Simulation summary

Within HSE06+D3(BJ), Sn_As in AsS₂Sb₂ in #12 (1 in 6) is found to have a calculated widest band gap in the vicinity of the Fermi level of 0.394 eV and a calculated E_LUMO − E_HOMO of 0.000 eV. Within PBEsol, Cl_O (site 3 of 5) in MoO₄Zn in #12 (1 in 16) is found to have a substitution energy E_sub of 2.9 eV. Al₃As₃InSb in #156 was studied in r2SCAN+rVV10+SOC (remark: doubtful: it includes the strain energy of another functional's geometry), where its ΔH_f equals -0.4 eV atom⁻¹. Pb_Al (site 5 of 5) in Ag₃Al₅ in #99 (1 in 20) was studied in HSE06, where its substitution energy E_sub equals 1.3 eV.